Simulation summary

Compound	Symmetry	System	Functional	Remark	Result
low quartz (SiO2)	-	Re(Si), net magnetization 1 μB (q = 0), 2 μB (q = -1), metastable geometry for q = -1	HISS	this method missed its lab check	charge-state transition level (0/-1) referenced to the VBM 6.47 eV; charge-state transition level (0/-1) under the CBM 2.50 eV
GaN	-	As(N)–V(Ga) complex, total magnetization (μB): 1 for q = -2, 0 for q = -3	HISS	this method missed its lab check	charge-state transition level (-2/-3) referenced to the VBM 3.29 eV; charge-state transition level (-2/-3) under the CBM 0.77 eV
HfZrO4	P-1	B(Hf), ordered alloy	HSE06 hybrid DFT	the host's gap may be too narrow; not checked against measurements	charge-state transition level (+3/-1) referenced to the VBM 0.98 eV; charge-state transition level (+3/-1) under the CBM 4.47 eV
interstitial Cu in amorphous ZrSiO4	-	cell average, taking the minimum-energy configuration from each cell	HSE06 on r2SCAN geometries	not checked against measurements; a learned potential made the glass	charge-state transition level (+2/+1) referenced to the VBM 2.32 eV